Computed values

formula, space group, system, method, remark, result
"Si: the Si(001) surface with 2 Sn and 2 H added, structure 906c4e", -, -, PBEsol, -, energy change from the start -3.00 eV
CsAu2Sn2, #139, "(001)-oriented surface, alternative termination", r2SCAN, perhaps lowered by a distortion, surface energy per unit area 0.35 J/m^2
barium hydroxide, #8, -, r2SCAN+rVV10, -, calculated energy gap 4.43 eV
ZrCu2P2, #164, (01-11)-oriented surface, RPBE, -, RPBE ΔE_ads(*H) 0.75 eV; E_ads of CH3 (RPBE) 1.33 eV; H adsorption energy minus CH3 adsorption energy (RPBE) -0.57 eV